(11-20)-oriented ordered InP0.6Sb0.4 surface (space group R3m), film thickness 4.3 Å
functional: DFT-PBEsol
surface energy σ: 0.41 J/m2

(11-20)-oriented ordered In0.5Ga0.5As surface (space group P3m1), film thickness 4.2 Å
functional: PET-OMat-S (machine-learned potential)
surface energy σ: 0.35 J/m2

GaAl5P2As4 (space group Cm), (010) surface, 6.0 Å film
functional: RPBE
remark: doubtful: it includes the strain energy of another functional's geometry
surface energy σ: 0.77 J/m2

(11-20)-oriented BiNaF4 surface (space group R-3m), film thickness 4.1 Å
functional: DFT-PBEsol
remark: doubtful: it includes the strain energy of another functional's geometry
surface energy σ: 0.22 J/m2

(110)-oriented ordered RbCl0.5Br0.5 surface (space group P4/mmm), film thickness 14.5 Å
functional: DFT-PBEsol
surface energy σ: 0.17 J/m2

(100)-oriented ordered In0.2Ga0.8As surface (space group I-4), film thickness 13.7 Å
functional: DFT (LDA)
remark: doubtful: it includes the strain energy of another functional's geometry
surface energy σ: 1.08 J/m2

(100)-oriented Cu2SrO3 surface (space group Cmmm), film thickness 5.9 Å
functional: WC
remark: doubtful: it includes the strain energy of another functional's geometry
surface energy σ: 1.07 J/m2

(001)-oriented NiPdGe surface (space group P4/nmm), film thickness 18.6 Å
functional: SevenNet-l3i5 (machine-learned potential)
surface energy σ: 1.17 J/m2

Mn2Ru3 (space group Immm), (001) surface, 6.6 Å film
functional: PET-OMat-S (machine-learned potential)
remark: not the ground state
surface energy σ: 2.73 J/m2

(11-20)-oriented PbBaH6 surface (space group R-3m), film thickness 7.2 Å
functional: PBE+D3(BJ)
remark: doubtful: it includes the strain energy of another functional's geometry
surface energy σ: 0.33 J/m2

(110)-oriented LiInO surface (space group P4/mmm), film thickness 10.7 Å
functional: DFT-PBE
surface energy σ: 0.37 J/m2

(010)-oriented InScYN3 surface (space group Imm2), film thickness 9.4 Å
functional: DFT-PBEsol
surface energy σ: 1.02 J/m2

(010)-oriented CuAgS2 surface (space group P21/c), film thickness 7.2 Å
functional: DFT-PBE
surface energy σ: 0.50 J/m2

(110)-oriented Cu2ZrSc surface (space group P4/mmm), film thickness 4.5 Å
functional: MACE-MPA-0 (machine-learned potential)
surface energy σ: 1.27 J/m2

(11-20)-oriented Bi2Mg2Ca surface (space group P-3m1), film thickness 9.6 Å
functional: DFT-PBE
surface energy σ: 0.51 J/m2

PtNiCuAl2 (space group P3m1), (11-20) surface, 8.1 Å film
functional: SevenNet-0 (machine-learned potential)
surface energy σ: 1.28 J/m2

(10-10)-oriented Ti2ZrN3 surface (space group P-3m1), film thickness 8.0 Å
functional: WC
remark: doubtful: it includes the strain energy of another functional's geometry
surface energy σ: 2.85 J/m2

(010)-oriented AlIn2P3 surface (space group Cc), film thickness 3.5 Å
functional: DFT (LDA)
surface energy σ: 0.65 J/m2

(001)-oriented ordered Hf0.5Ti0.5O2 surface (space group P21/c), film thickness 7.8 Å
functional: DFT-PBE
surface energy σ: 1.19 J/m2

Pb2SSe (space group P4mm), (110) surface, 15.3 Å film
functional: DFT (LDA)
remark: doubtful: it includes the strain energy of another functional's geometry
surface energy σ: 0.31 J/m2

(110)-oriented SnNiCuAg surface (space group F-43m), film thickness 4.4 Å
functional: PET-MAD-S 1.6 (machine-learned potential)
surface energy σ: 0.98 J/m2

(001)-oriented PtGe2 surface (space group Pnnm), film thickness 4.4 Å
functional: DFT-PBEsol
surface energy σ: 1.19 J/m2

Ti3O5 (space group Cmcm), (001) surface, 14.6 Å film
functional: DFT (LDA)
surface energy σ: 1.34 J/m2

(100)-oriented ordered Sc0.6In0.4N surface (space group C2/m), film thickness 14.0 Å
functional: DFT-PBE
surface energy σ: 2.14 J/m2